First-principles data

With PET-OMAD-S (machine-learned potential), we obtain for Na4Rh2HgSi (R3m) a c11 of 58.91 GPa, a c12 of 84.19 GPa, a c13 of 26.03 GPa, a c33 of 39.89 GPa and a c44 of 11.84 GPa.
With DFT (LDA), we obtain for CdSnO2 (P4/nmm) (constrained to the MgSnO2 lattice) an electron band mass of 0.28 m_0.
With GLLB-SC, we obtain for LiC (Immm) (remark: doubtful) an electron band mass of 0.78 m_0.
Calculations on Pt4SiGe3 (Pm) (under biaxial strain of +3% in the (100) plane, other dimensions fixed) with DFT (PBEsol) yield an electronic DOS in a window of about ±0.2 eV centered on the Fermi energy of 0.301 states/eV per atom, a strain energy of 29.39 meV/atom and a mean in-plane normal stress in the tension-positive convention of 9.187 GPa.
With DFT (PBE), we obtain for MgZnSiO4 (C2/m) (-2% uniaxial strain parallel to [010]) a strain energy of 1.044 meV/atom and an applied uniaxial stress (σ > 0 for tension) of -1.620 GPa.
With DFT (LDA), we obtain for Sn2HfTiO6 (Fm-3m) (on the lattice of Pb2HfTiO6) a harmonic average of the effective mass of holes over crystal directions of 0.357 m_0.
Calculations on Co7Ge2Si2 (P3m1) with SevenNet-l3i5 (machine-learned potential) yield a volume of 11.8 Å³/atom.
Calculations on AgCu2Al (R-3m) with PET-MAD-S 1.6 (machine-learned potential) yield a lowest zone-center optical phonon frequency (negative if imaginary) of 73.07 1/cm.
With GFN1-xTB (tight binding), we obtain for a 2D sheet of W2MoS4Se2 (under an in-plane biaxial strain of +1%) a harmonic average of the effective mass of holes over crystal directions of 1.248 m_0, a strain energy of 2.274 meV/atom and an average in-plane stress σ_2D (+ tensile, − compressive) of 1.172 N/m.
Calculations on SnO (Pmn21) with rev-vdW-DF2 yield a relative energy E_rel (reference: Cmc21 structure) of -39.52 meV/atom.
Calculations on FeMnB (Fmmm) with DFT (PBE) yield a calculated E_g of 0.00 eV.
Calculations on SnZrGe2 (P-4m2) with DFT (PBE) yield a ⟨v_F⟩ of 3.487 10⁵ m/s.
With B3LYP, we obtain for TiPtSi (F-43m) (+0.5% uniaxial strain parallel to [001]) a calculated E_g of 2.06 eV.
Calculations on YSc3Al2N6 (Cm) (-1% uniaxial strain parallel to [001]) with DFT (PBE) yield a maximum distance from Sc to its first-shell neighbors of 2.395 Å and an average Poisson strain of 0.168 %.
With PET-MAD-S 1.6 (machine-learned potential), we obtain for GaBAsSb (Pmm2) a bulk modulus K of 78 GPa.
With DFT (PBE), we obtain for LaNi2SnPb (I4mm) a volume of 22.0 Å³/atom.
Calculations on ZrNiGe2 (Pmc21) with LDA (VWN) yield an electronic DOS in a window of about ±0.2 eV centered on the Fermi energy of 0.570 states/eV per atom.
Calculations on BaFe2Se3 (Cmcm) with DFT (LDA) yield a ΔE_f of -0.87 eV per atom.
With PET-OMat-S (machine-learned potential), we obtain for GaAlNSb (R3m) (remark: doubtful: it includes the strain energy of another functional's geometry) a ΔE_f of -0.07 eV per atom.
With WC, we obtain for TiFeCoNi (P4mm) (on the lattice of TiFeCoPt) a net magnetization of 0.86 Bohr magnetons per atom.
Calculations on Pt3Ni3GeSi5 (Pm) with SevenNet-0 (machine-learned potential) yield a lowest zone-center optical phonon frequency (negative if imaginary) of 36.12 1/cm.
Calculations on Hf3C2 (P63/mmc) with DFT (PBEsol) yield a ΔE_f of -0.79 eV per atom.
With DFT (PBEsol), we obtain for Li3TaSe2Te2 (F-43m) a ΔE_f of -0.78 eV per atom.
With HSE03, we obtain for BP (P-6m2) (P-6m2 starting geometry) a calculated E_g of 0.84 eV. When BP (adamantine, F-43m) is measured, the band gap is 2.0 eV (300 K).